| crystal | case | method | remark | energy relative to the polar orthorhombic Pca2_1 film [meV per formula unit] |
|---|---|---|---|---|
| t-ZrO2:La (P42/nmc) with 6.25% La on the cation sublattice and 1.56% charge-compensating V_O on the O sublattice | clamped to the polar phase's (111) plane at +1% biaxial strain, in its own lowest orientation, one quasi-random Zr30La2O63 cell | PBEsol | the same calculation in r2SCAN+rVV10 missed its lab check | -0.5 |